DFT results

AuAg3 (Cmmm), +3% uniaxial strain along [001] by rSCAN -> DOS within ~0.2 eV of E_F 0.265 states/eV per atom
Bi2OSe2, 2D sheet by DFT-r2SCAN -> mean 2D Young's modulus 168.9 N/m